Computed values

At the HSE06 level, Be7SiB2C2 (space group Fd-3m) shows a calculated energy band gap of 0.9 eV. According to rev-vdW-DF2, AlPS4 (space group P-42c) has an inter-chain binding energy per unit length of 129 meV/Å and an excess energy of a freestanding 1D chain over the lowest-energy crystal of 129 meV/Å. According to r2SCAN, Sn3Si (space group P21/c) has a formation energy from the elements of 0.1 eV/atom. At the r2SCAN level, the Mn3Pd (010) surface (space group Immm) shows a WF of 3.8 eV. At the r2SCAN+rVV10 level, Mo5P3 (space group Pm) shows a formation energy from the elements of -0.4 eV/atom. At the r2SCAN with spin-orbit coupling level, La2PtBiSb (space group R3m) shows a signed inversion gap at the r2SCAN level (positive if normal, negative if inverted) of -0.21 eV. According to r2SCAN, FeNi (space group Pmma) has a largest local moment of 3.02 Bohr magnetons, a magnetization of 1.87 T, a Fermi-level spin polarization magnitude of 47 % and an E(lowest non-FM order) − E(FM) of 75 meV per magnetic atom. Experiment gives Fe0.5Ni0.5 (alloy, Fm-3m) an ordered moment of 2.54 μB (single crystal, for Fe, 300 K, disordered, neutron scattering). Experiment gives FeNi (Fm-3m) a saturation magnetisation of 1.6 T (300 K, saturation flux density, quasi-static). According to r2SCAN, PrScSiO5 (space group C2/c) has a formation energy from the elements of -3.5 eV/atom. According to r2SCAN, BaGe2NbN5 (space group P21) has a magnetization M of 0.0 μ_B/atom. According to r2SCAN, Ge2TcO6 (space group P-31m) has a largest local moment of 1.76 Bohr magnetons, a magnetization of 0.00 T and an E(lowest non-FM order) − E(FM) of -20 meV per magnetic atom. At the r2SCAN+rVV10 level, SnOS (space group Pca21) shows a formation energy from the elements of -0.9 eV/atom. At the r2SCAN level, HfAl4GeSb (space group Pmm2) shows a formation energy from the elements of -0.1 eV/atom. At the r2SCAN level, SrNb2O5 (space group I4/mmm) shows a ρ of 5.83 g/cm^3, a formation energy ΔEcp relative to the most competing phases of 41 meV/atom, an atomisation energy per atom of 6.59 eV/atom and a N(EF) of 0.25 per eV per atom. According to r2SCAN, Ru3Rh (space group P63/mmc) has a B0 of 319 GPa. According to HSE06, AgF3 (space group P6122) has a calculated energy band gap of 2.0 eV. At the r2SCAN level, MnHfN2 (space group P3m1) shows a ρ of 8.86 g/cm^3, a formation energy ΔEcp relative to the most competing phases of 1 meV/atom and an atomisation energy per atom of 6.13 eV/atom.